r2SCAN meta-GGA predicts that Hg₂MnTe₃ [Imm2] has a largest atomic moment of 4.35 μB, a magnetisation of 0.00 T and a lead of parallel spins over the best other order of -31 meV per magnetic atom.
r2SCAN meta-GGA gives Ir₆LiMn [Pmmm] a largest atomic moment of 3.49 μB, a magnetisation of 0.00 T, a size of the spin polarisation at Fermi level of 0.00 % and a lead of parallel spins over the best other order of -110 meV per magnetic atom.
r2SCAN meta-GGA gives D019 Co₃Pt a largest atomic moment of 2.05 μB, a magnetisation of 1.47 T, a size of the spin polarisation at Fermi level of 43 % and a lead of parallel spins over the best other order of 98 meV per magnetic atom. When Co3Pt (P63/mmc) is measured, the saturation magnetisation is 1.382 T (hexagonal).
r2SCAN meta-GGA predicts that Pr3Os4Al12 [P63/mmc] (remark: 4f moments left out) has a largest atomic moment of 0.06 μB, a magnetisation of 0.03 T, a size of the spin polarisation at Fermi level of 4 % and a lead of parallel spins over the best other order of 10 meV per magnetic atom.
r2SCAN+U gives MnO₅Zn₄ [I-4m2] a largest atomic moment of 3.99 μB, a magnetisation of 0.00 T and a lead of parallel spins over the best other order of -169 meV per magnetic atom.
r2SCAN meta-GGA predicts that Fe₁₀HfSb₈Ta₇ [R3m] has a largest atomic moment of 2.14 μB, a magnetisation of 0.13 T, a size of the spin polarisation at Fermi level of 80 % and a lead of parallel spins over the best other order of 14 meV per magnetic atom.
r2SCAN+U predicts that CoO₈SnTa₂ [C2/c] has a largest atomic moment of 2.63 μB, a magnetisation of 0.00 T and a lead of parallel spins over the best other order of -1 meV per magnetic atom.
r2SCAN meta-GGA predicts that Ba₅Nb₃O₁₁ [P4/mmm] (remark: the magnetic order is undecided) has a largest atomic moment of 0.08 μB, a magnetisation of 0.01 T, a size of the spin polarisation at Fermi level of 25 % and a lead of parallel spins over the best other order of 2 meV per magnetic atom.